Simulation summary

formula & symmetry & system & theory & remark & result \\
\hline
hexagonal BaLiP & No. 187 & substitutional La impurity at the Ba site, substituted fraction x = 1/8 & r2SCAN+rVV10 & doubtful: the moment doesn't fit the electron count, so bands are partly filled on this k-mesh & net spin moment of the cell 0.800 μB; largest spin moment on one atom 0.146 μB \\
orthorhombic AgMgCsS$_2$ & No. 67 & neutral Mg monovacancy, calculated in a cell of 30 atoms & PBEsol & doubtful: the moment doesn't fit the electron count, so bands are partly filled on this k-mesh & net spin moment of the cell 1.666 μB; largest spin moment on one atom 0.221 μB \\
trigonal Al$_3$GaAs$_4$ & No. 156 & neutral As monovacancy (site 4 of 8), calculated in a cell of 64 atoms & PBEsol & doubtful: the moment doesn't fit the electron count, so bands are partly filled on this k-mesh & net spin moment of the cell 0.778 μB; largest spin moment on one atom 0.065 μB \\
rhombohedral AlCdSbTe & No. 160 & substitutional Bi impurity at the Te site, substituted fraction x = 1/7 & PBEsol & doubtful & net spin moment of the cell 0.357 μB; largest spin moment on one atom 0.059 μB \\
monoclinic dichlorobis(hydrazine)manganese(II) & No. 12 & neutral Mn on the Cl site, calculated in a cell of 30 atoms & WC & - & net spin moment of the cell 14 μB; largest spin moment on one atom 4.508 μB \\
orthorhombic lithium permanganate & No. 63 & neutral Mn on the Li site, calculated in a cell of 48 atoms & r2SCAN & - & net spin moment of the cell 6 μB; largest spin moment on one atom 3.454 μB \\
tetragonal Zn$_2$MgSSe$_2$ & No. 119 & substitutional Sb impurity at the Se site, substituted fraction x = 1/10 & LDA & - & net spin moment of the cell 1 μB; largest spin moment on one atom 0.248 μB \\
cubic RuBa$_2$H$_6$ & No. 225 & neutral Ba monovacancy, calculated in a cell of 36 atoms & LAK & - & net spin moment of the cell 2 μB; largest spin moment on one atom 0.485 μB \\
tetragonal NiCrMg$_6$O$_8$ & No. 123 & neutral Mg monovacancy (site 1 of 3), calculated in a cell of 32 atoms & HISS & - & net spin moment of the cell 10 μB; largest spin moment on one atom 2.655 μB \\
MnZnTi2O6 & R3 & In substituting for Zn, 1 in 4 & PBEsol+U & doubtful: the run may have ended in a false, metastable or unconverged electronic or spin state & net spin moment of the cell 21 μB \\
α-tellurium(IV) oxide & No. 92 & substitutional Mo impurity at the Te site, 25% Mo substitution & LDA & - & net spin moment of the cell 1.999 μB; largest spin moment on one atom 1.440 μB \\
ferroelectric lithium metaniobate & - & substitutional Sb impurity at the Li site, substituted fraction x = 1/8 & LDA & doubtful & net spin moment of the cell 0.003 μB \\
thortveitite-type YPS & - & substitutional Cr impurity at the Si site, 25% Cr substitution & PBEsol+SOC & - & net spin moment of the cell 2 μB; largest spin moment on one atom 1.732 μB; largest orbital moment on one atom, in size 0.047 μB \\
CrPt6In & P4/mmm & neutral C interstitial, 32-atom cell & r2SCAN & doubtful & net spin moment of the cell 11.78 μB \\
rhombohedral Zn$_2$CaTeO$_6$ & No. 146 & substitutional Cu impurity at the Zn site (site 1 of 2), substituted fraction x = 1/8 & LDA+U & - & net spin moment of the cell 1 μB; largest spin moment on one atom 0.684 μB \\
orthorhombic HgCdMg$_2$Te$_4$ & No. 38 & substitutional Bi impurity at the Te site (next to 1 Cd, 1 Hg and 2 Mg), substituted fraction x = 1/16 & r2SCAN+D3(BJ)-ATM & doubtful & net spin moment of the cell 0.291 μB; largest spin moment on one atom 0.061 μB \\